First-principles data

Within WC, an Au_{Cu} center in hexagonal YCu2Zn3 in P6/mmm (1 in 12) is found to have an electronic density of states near the Fermi level (within about 0.4 eV) of 0.455 states/eV per atom.
Ba4In2O in P21/m was studied in vdW-DF2, where its electronic density of states near the Fermi level (within about 0.4 eV) equals 0.835 states/eV per atom.
Within HSE06, triclinic Fe9Al8In4 in P1 is found to have an electronic density of states near the Fermi level (within about 0.4 eV) of 0.224 states/eV per atom, a spin polarisation near the Fermi level of -16.78 % and a largest local magnetic moment (spin contribution) of 2.782 Bohr magnetons.
Within HSE06, a Zn_{Al} center (5-fold site) in monoclinic La2Ag2Al3 in C2/m (1 in 12) is found to have an electronic density of states near the Fermi level (within about 0.4 eV) of 0.523 states/eV per atom.
Within PBEsol, an As_{Si} center (next to 5 Ni, 2 Pd and 2 Pt) in monoclinic PtPd2Ni5Si4 in Pm (1 in 8) is found to have an electronic density of states near the Fermi level (within about 0.4 eV) of 0.266 states/eV per atom.
Zn in R-3m was studied in HSE06, where its electronic density of states near the Fermi level (within about 0.4 eV) equals 0.218 states/eV per atom.
A V_{In} (q = 0) center (4-fold site) in orthorhombic ScIn2S4 in Imma (28-atom cell) was studied in PBEsol, where its electronic density of states near the Fermi level (within about 0.4 eV) equals 0.195 states/eV per atom.
Within HISS, a Na_{Si} center in C40 TaSi2 in P6_422 (16.7% Na) is found to have an electronic density of states near the Fermi level (within about 0.4 eV) of 0.330 states/eV per atom.
Within PBEsol, cubic MnCu3Te4 in P-43m is found to have an electronic density of states near the Fermi level (within about 0.4 eV) of 0.580 states/eV per atom, a spin polarisation near the Fermi level of 24.32 % and a largest local magnetic moment (spin contribution) of 2.982 Bohr magnetons.
A V_{Si} (q = 0) center (8-fold site) in monoclinic ZrPtSi2 in P2_1/m (32-atom cell) was studied in r2SCAN+D3(BJ)-ATM+SOC, where its electronic density of states near the Fermi level (within about 0.4 eV) equals 0.343 states/eV per atom.
Within r2SCAN+SOC, Pt10GeSi4 in P-1 is found to have an electronic density of states near the Fermi level (within about 0.4 eV) of 0.243 states/eV per atom.
Within optB88-vdW, trigonal Ca3PdGa3Ge2 in P31m is found to have an electronic density of states near the Fermi level (within about 0.4 eV) of 0.344 states/eV per atom.
Within HSEsol, trigonal TiHf2C2N in P3m1 is found to have an electronic density of states near the Fermi level (within about 0.4 eV) of 0.153 states/eV per atom.
Within PBEsol, a neutral Ga-on-Rh antisite in Ir2RhGa6 in P-3m1 (36-atom cell) is found to have an electronic density of states near the Fermi level (within about 0.4 eV) of 0.427 states/eV per atom.
Within PBEsol, orthorhombic V5Ru6Zn in Cmmm is found to have an electronic density of states near the Fermi level (within about 0.4 eV) of 1.061 states/eV per atom, a Hill-averaged shear modulus GH of 106.8 GPa, a modulus of elasticity (Hill average) of 283.2 GPa, a Poisson's ratio νH in the Hill approximation of 0.325, a longitudinal sound velocity vl (polycrystalline) of 6.483 km/s and an isotropic aggregate VS of 3.300 km/s.
Within r2SCAN, tetragonal MgNi4P2 in P4_2/mnm is found to have an electronic density of states near the Fermi level (within about 0.4 eV) of 0.511 states/eV per atom.
Fe3CoNi8 in Cmmm was studied in r2SCAN, where its electronic density of states near the Fermi level (within about 0.4 eV) equals 0.520 states/eV per atom, its spin polarisation near the Fermi level equals -47.80 % and its largest local magnetic moment (spin contribution) equals 3.150 Bohr magnetons.
Within PBEsol, a Sr_{i} (q = 0) center in tetragonal Sr2Cu6As5 in I4/mmm (26-atom cell) is found to have an electronic density of states near the Fermi level (within about 0.4 eV) of 0.255 states/eV per atom.
An In_{i} (q = 0) center in tetragonal Zr2ZnIn in P4/mmm (32-atom cell) was studied in r2SCAN+SOC (remark: doubtful: a label or description may not fit the structure that was computed), where its electronic density of states near the Fermi level (within about 0.4 eV) equals 0.704 states/eV per atom.
LaY5Bi6 in C2/m was studied in optB88-vdW, where its electronic density of states near the Fermi level (within about 0.4 eV) equals 0.167 states/eV per atom.
Within r2SCAN, a neutral Ca vacancy (site 1 of 2) in Ca8As5Se in I-4 (28-atom cell) is found to have an electronic density of states near the Fermi level (within about 0.4 eV) of 0.448 states/eV per atom.
Within r2SCAN, a Cu_{Pt} center in cubic V7Pt in Im-3m (1 in 4) is found to have an electronic density of states near the Fermi level (within about 0.4 eV) of 1.208 states/eV per atom.
hexagonal Y2Ir6AlB3 in P-6m2 was studied in LDA, where its electronic density of states near the Fermi level (within about 0.4 eV) equals 0.397 states/eV per atom.
Mo substituting for Fe in FeB in Cmcm (1 in 12) was studied in PBEsol, where its electronic density of states near the Fermi level (within about 0.4 eV) equals 0.742 states/eV per atom, its spin polarisation near the Fermi level equals -38.41 %, its net μ_spin per cell equals 14.9 Bohr magnetons and its largest local magnetic moment (spin contribution) equals 1.455 Bohr magnetons.
A V_{Sn} (q = 0) center in orthorhombic La3SnSb2 in Immm (30-atom cell) was studied in r2SCAN, where its electronic density of states near the Fermi level (within about 0.4 eV) equals 0.456 states/eV per atom.
tetragonal Nb4NiAs in P4/mcc was studied in r2SCAN+rVV10, where its electronic density of states near the Fermi level (within about 0.4 eV) equals 0.801 states/eV per atom.
Within SCAN+rVV10, a Hf_{Sc} center (next to 10 Cu and 8 Ni) in orthorhombic Sc2Ni5Cu5 in Pmmm (1 in 4) is found to have an electronic density of states near the Fermi level (within about 0.4 eV) of 0.701 states/eV per atom.
A Pt_{Ta} center (site 1 of 3) in orthorhombic Ta5Si3 in Fmmm (1 in 20) was studied in HSEsol, where its electronic density of states near the Fermi level (within about 0.4 eV) equals 0.325 states/eV per atom.
Within SG4, a V_{Pd} (q = 0) center in rhombohedral Sr2Pd3Ge in R-3m (24-atom cell) is found to have an electronic density of states near the Fermi level (within about 0.4 eV) of 0.429 states/eV per atom.
Within PBEsol, Al substituting for Co (next to 4 Si) in Y2Co4Si3P in P4mm (1 in 16) is found to have an electronic density of states near the Fermi level (within about 0.4 eV) of 0.639 states/eV per atom, a spin polarisation near the Fermi level of 6.72 %, a net μ_spin per cell of 2.23 Bohr magnetons and a largest local magnetic moment (spin contribution) of 0.325 Bohr magnetons.
A Vac_{Zr} (q = 0) center in trigonal ZrV3Mo2N6 in P3m1 (48-atom cell) was studied in PBEsol, where its electronic density of states near the Fermi level (within about 0.4 eV) equals 0.532 states/eV per atom.
Within r2SCAN+rVV10, Ni5In3Sn2 in Cmcm is found to have an electronic density of states near the Fermi level (within about 0.4 eV) of 0.412 states/eV per atom.